{"compound": "free-standing (101) slab of tetragonal (P42/nmc) HfO₂ with 6 cation layers", "system": "indexed on a 3.6 × 3.6 × 5.2 Å cell, 1×2 cell, bare, doped with 2 La for Hf and 1 O vacancy per 89 Å² cell, dopants in the second cation layer", "method": "PBEsol on r2SCAN+rVV10 geometries", "remark": "the same calculation in r2SCAN+rVV10 missed its lab check; the doped film is only metastable; the doped film is only metastable with the dopants in the middle", "segregation energy from the film's middle (negative if favorable) [eV per La]": -0.601}